DFT results

crystal & space group & functional & density [g/cm³] & energy above competing phases [meV/atom] & cohesive energy [eV/atom] & states at Fermi level [per eV per atom] \\
\hline
ordered HgSe0.5S0.5 & P-4m2 & DFT-r2SCAN & 7.67 & 24 & 1.82 & 0.01 \\
YCu2P2 & P-3m1 & DFT-r2SCAN & 5.49 & -7 & 4.58 & 0.46 \\